monoclinic Cd1 Ge1 Mg2 S4 (Cm) / r2SCAN (remark: doubtful: it includes the strain energy of another functional's geometry) / formation enthalpy: -1.04 eV atom⁻¹
cubic Cu2 H4 Rb1 Tl1 (F-43m) / PBEsol / formation enthalpy: 0.05 eV atom⁻¹
orthorhombic ordered HfSn0.5Ge0.5O4 (Cmmm) / LDA (remark: doubtful: it includes the strain energy of another functional's geometry) / formation enthalpy: -2.89 eV atom⁻¹
Co2Pd4Ni3 (C2/m) / PET-OMat-S (machine-learned potential) / formation enthalpy: 0.04 eV atom⁻¹
tetragonal Ge1 Hf1 Ta1 (P4/nmm) / PBEsol / formation enthalpy: -0.61 eV atom⁻¹
Ti5NbC3 (P31m) / HSE06 / formation enthalpy: -0.74 eV atom⁻¹
AgAuNiSn (P3m1) / rSCAN (remark: doubtful: it includes the strain energy of another functional's geometry) / formation enthalpy: 0.18 eV atom⁻¹
tetragonal Ge1 Hf1 Os4 Zn2 (P4/mmm) / vdW-DF2 / formation enthalpy: 0.09 eV atom⁻¹
TaC (P63/mmc) / LDA / formation enthalpy: -0.50 eV atom⁻¹; vs expt.: TaC (Fm-3m): formation enthalpy = -146.5 kJ/mol, or -0.7592 eV/atom (298 K)
WB2 (R-3m) / BEEF-vdW / formation enthalpy: -0.34 eV atom⁻¹
rhombohedral Au3 Ga1 Mg4 (R-3m) / PBEsol / formation enthalpy: -0.49 eV atom⁻¹
tetragonal Ge1 Hf1 O8 Zr2 (I4/mmm) / r2SCAN / formation enthalpy: -3.04 eV atom⁻¹